AgAlS2 (P3m1) (-1% uniaxial deformation along [1-100]) was studied in r²SCAN, where its effective mass of electrons equals 0.23 m_e.
ordered In0.5Al0.5Sb (P-4m2) (shear strain of +1.5% between the [001] and [110] directions) was studied in GGA-PBE, where its effective mass of electrons equals 0.05 m_e.
fluorite ThO2 (under biaxial strain of -1% in the (001) plane) was studied in LDA (remark: doubtful), where its effective mass of electrons equals 1.49 m_e.
Within GGA-PBE, CsLaO2 (P63/mmc) is found to have an effective mass of electrons of 0.53 m_e.